ZrHfCN (space group P3m1, No. 156), neutral point defect H<sub>i</sub>, 36-atom cell, from the pure elements
functional: PBEsol
E<sub>f</sub>: 0.4 eV

LuTaO4 (space group C2/m)
functional: LDA
remark: doubtful: it includes the strain energy of another functional's geometry
formation energy from the elements: -3.5 eV atom⁻¹

W<sub>4</sub>Ti (space group C2/m, No. 12)
functional: MACE-MPA-0 (machine-learned potential)
G<sub>VRH</sub>: 117.1 GPa
E<sub>VRH</sub>: 310.4 GPa

Bi<sub>3</sub>Tl<sub>2</sub>KS<sub>6</sub> (space group C2/m, No. 12)
functional: PBEsol
remark: doubtful: it relaxed to a cell whose proportions differ from the given one's by over 8%
longitudinal acoustic velocity (polycrystalline average): 3.426 km/s
transverse sound velocity v<sub>t</sub> of the polycrystalline aggregate: 1.913 km/s
elastic Debye temperature θ<sub>D</sub>: 213.2 K

hcp metallic lead, (0001) surface plane, 17.5 Å film
functional: optB88-vdW
surface energy: 0.4 J/m^2
expt.: Pb (fcc, Fm-3m): mean surface energy 0.6 J/m²

WSTe, point defect Sb<sub>Te</sub> in a sheet, 8.33% Sb
functional: PBE+D3(BJ)
remark: doubtful
electron work function: 5.6 eV

NiPdCoMn (space group Pmm2, No. 25), (110) surface plane, 8.6 Å film
functional: AM05
electron work function: 4.6 eV

GaMg<sub>14</sub>Ba (space group Amm2, No. 38), point defect Sn<sub>Mg</sub> (site 2 of 7), 1.79% Sn
functional: LDA
density of states N(E) averaged over approximately E<sub>F</sub> ± 0.4 eV: 0.478 states/eV per atom